When orthorhombic intermetallic LaPtZn4 (space group #51) is calculated with DFT-r2SCAN, the states at the Fermi level is 0.53 per eV per atom.

We ran DFT-r2SCAN on Sc3CoGe2 (space group Pnma) and found that its states at the Fermi level is 0.43 per eV per atom.